Computed values

We ran hybrid DFT (HSE06) on CoBaO$_2$ (10-10) (P3$_1$21) (film 6.6 angstroms in thickness) and found that its theoretical E$_g$ is 2.91 eV.
When neutral antisite Zn on the Cr sublattice in Cr$_4$ZnMnS$_8$ (F-43m) (28-atom host supercell) is calculated with hybrid DFT (HSE06) (remark: doubtful: the moment doesn't fit the electron count, so bands are partly filled on this k-mesh), the theoretical widest DOS gap near the Fermi level E$_F$ is 1.602 eV, the theoretical occupied-unoccupied gap is 0.000 eV, the net spin magnetic moment per cell is 11.5 μB and the highest spin moment of any atom is 4.358 μB.
When Au$_4$PdSc (010) (C2/m) (film 17.3 angstroms in thickness) is calculated with r²SCAN+D3(BJ)-ATM, the specific surface energy is 1.42 J m-2.
When TaSeS (Cm) is calculated with rev-vdW-DF2 (remark: doubtful: it includes the strain energy of another functional's geometry), the E$_{form}$ is -1.02 eV per atom.